Simulation summary

| Compound | Symmetry | Case | Functional | Remark | Result |
|---|---|---|---|---|---|
| SnCdLi2 | Fm-3m | r2SCAN-relaxed structure | PBEsol + Boltzmann transport with a constant relaxation time | the same calculation in r2SCAN missed its lab check on Hall coefficients for a constant mean free path; the lattice has imaginary phonons at 295 K in one or more functionals; the mean Hall coefficient's sign depends on the scattering that is assumed | low-field ordinary Hall constant at 295 K (positive if hole-like) -0.464 ×10⁻¹⁰ m³/C |
| Ti2Pd3 | Cmcm | r2SCAN structure, axes c < b < a | r2SCAN + Boltzmann transport with a constant mean free path | this method missed its lab check; the mean Hall coefficient's sign depends on the scattering that is assumed; the bands' parts of the mean Hall coefficient nearly cancel, so unequal scattering could change even its sign | low-field Hall coefficient R_0 for H ∥ a at T = 295 K 0.785 ×10⁻¹⁰ m³/C; initial slope dρ_H/dB of the ordinary Hall resistivity for B ∥ b at 295 K (negative if electron-like) 1.85 ×10⁻¹⁰ m³/C; ordinary part of the weak-field Hall coefficient at 295 K for H//c (R_H < 0 if electron-like) 0.904 ×10⁻¹⁰ m³/C; direction-averaged ordinary low-field Hall coefficient R_H at 295 K (negative for electrons) 1.18 ×10⁻¹⁰ m³/C |
| Hg4Pt | Im-3m | r2SCAN-relaxed structure | r2SCAN + Boltzmann transport with a constant mean free path | this method missed its lab check | low-field ordinary Hall constant at 295 K (positive if hole-like) 15.9 ×10⁻¹⁰ m³/C |
| CsCl-type MgRh | Pm-3m | r2SCAN structure | HSE06 + Boltzmann transport with a constant relaxation time | the same calculation in r2SCAN missed its lab check on Hall coefficients for a constant mean free path | low-field ordinary Hall constant at 295 K (positive if hole-like) 0.535 ×10⁻¹⁰ m³/C |
| AuScGe | P63mc | r2SCAN-relaxed structure | HSE06 + Boltzmann transport with a constant mean free path | the same calculation in r2SCAN missed its lab check; its Fermi surface is small, so slight doping could change this greatly; a component's sign depends on the scattering that is assumed | low-field Hall coefficient R_0 for H ∥ a at T = 295 K -71.8 ×10⁻¹⁰ m³/C; ordinary part of the weak-field Hall coefficient at 295 K for H//c (R_H < 0 if electron-like) 109 ×10⁻¹⁰ m³/C; direction-averaged ordinary low-field Hall coefficient R_H at 295 K (negative for electrons) -11.6 ×10⁻¹⁰ m³/C |
| LaZn2 | Imma | r2SCAN structure, axes a < c < b | PBEsol + Boltzmann transport with a constant relaxation time | the same calculation in r2SCAN missed its lab check on Hall coefficients for a constant mean free path | low-field Hall coefficient R_0 for H ∥ a at T = 295 K -0.226 ×10⁻¹⁰ m³/C; initial slope dρ_H/dB of the ordinary Hall resistivity for B ∥ b at 295 K (negative if electron-like) -5.00 ×10⁻¹⁰ m³/C; ordinary part of the weak-field Hall coefficient at 295 K for H//c (R_H < 0 if electron-like) 2.33 ×10⁻¹⁰ m³/C; direction-averaged ordinary low-field Hall coefficient R_H at 295 K (negative for electrons) -0.966 ×10⁻¹⁰ m³/C |
| pararammelsbergite (nickel diarsenide) | - | r2SCAN-optimized geometry with lattice parameters a < b < c | r2SCAN + Boltzmann transport with a constant relaxation time | this method missed its lab check on Hall coefficients for a constant mean free path; a component's sign depends on the scattering that is assumed | low-field Hall coefficient R_0 for H ∥ a at T = 295 K -17.1 ×10⁻¹⁰ m³/C; initial slope dρ_H/dB of the ordinary Hall resistivity for B ∥ b at 295 K (negative if electron-like) -5.43 ×10⁻¹⁰ m³/C; ordinary part of the weak-field Hall coefficient at 295 K for H//c (R_H < 0 if electron-like) -3.76 ×10⁻¹⁰ m³/C; direction-averaged ordinary low-field Hall coefficient R_H at 295 K (negative for electrons) -8.76 ×10⁻¹⁰ m³/C |
| Pb2Au | I4/mcm | r2SCAN-relaxed structure | r2SCAN with spin–orbit coupling + Boltzmann transport with a constant mean free path | the same calculation in r2SCAN missed its lab check | low-field Hall coefficient R_0 for H ∥ a at T = 295 K -1.13 ×10⁻¹⁰ m³/C; ordinary part of the weak-field Hall coefficient at 295 K for H//c (R_H < 0 if electron-like) 2.68 ×10⁻¹⁰ m³/C; direction-averaged ordinary low-field Hall coefficient R_H at 295 K (negative for electrons) 0.144 ×10⁻¹⁰ m³/C |
| AgPd2Ca2 | Immm | r2SCAN-optimized geometry with lattice parameters a < b < c | PBEsol + Boltzmann transport with a constant relaxation time | the same calculation in r2SCAN missed its lab check on Hall coefficients for a constant mean free path | low-field Hall coefficient R_0 for H ∥ a at T = 295 K -2.28 ×10⁻¹⁰ m³/C; initial slope dρ_H/dB of the ordinary Hall resistivity for B ∥ b at 295 K (negative if electron-like) -4.03 ×10⁻¹⁰ m³/C; ordinary part of the weak-field Hall coefficient at 295 K for H//c (R_H < 0 if electron-like) -1.37 ×10⁻¹⁰ m³/C; direction-averaged ordinary low-field Hall coefficient R_H at 295 K (negative for electrons) -2.56 ×10⁻¹⁰ m³/C |
| B19 CdAu | Pmma | r²SCAN geometry, b < a < c setting | r2SCAN + Boltzmann transport with a constant mean free path | this method missed its lab check; the mean Hall coefficient's sign depends on the scattering that is assumed | low-field Hall coefficient R_0 for H ∥ a at T = 295 K 0.570 ×10⁻¹⁰ m³/C; initial slope dρ_H/dB of the ordinary Hall resistivity for B ∥ b at 295 K (negative if electron-like) -0.269 ×10⁻¹⁰ m³/C; ordinary part of the weak-field Hall coefficient at 295 K for H//c (R_H < 0 if electron-like) 0.429 ×10⁻¹⁰ m³/C; direction-averaged ordinary low-field Hall coefficient R_H at 295 K (negative for electrons) 0.243 ×10⁻¹⁰ m³/C |
| Hg2Mg | I4/mmm | r2SCAN-relaxed structure | r2SCAN + Boltzmann transport with a constant relaxation time | this method missed its lab check on Hall coefficients for a constant mean free path; a component's sign depends on the scattering that is assumed | low-field Hall coefficient R_0 for H ∥ a at T = 295 K -1.23 ×10⁻¹⁰ m³/C; ordinary part of the weak-field Hall coefficient at 295 K for H//c (R_H < 0 if electron-like) -2.58 ×10⁻¹⁰ m³/C; direction-averaged ordinary low-field Hall coefficient R_H at 295 K (negative for electrons) -1.68 ×10⁻¹⁰ m³/C |
| CaCdGe | P-62m | r2SCAN structure | HSE06 + Boltzmann transport with a constant relaxation time | the same calculation in r2SCAN missed its lab check on Hall coefficients for a constant mean free path; its Fermi surface is small, so slight doping could change this greatly; this method found a gap on its coarse mesh, which may be false; a component's sign depends on the scattering that is assumed | low-field Hall coefficient R_0 for H ∥ a at T = 295 K -49.5 ×10⁻¹⁰ m³/C; ordinary part of the weak-field Hall coefficient at 295 K for H//c (R_H < 0 if electron-like) -219 ×10⁻¹⁰ m³/C; direction-averaged ordinary low-field Hall coefficient R_H at 295 K (negative for electrons) -106 ×10⁻¹⁰ m³/C |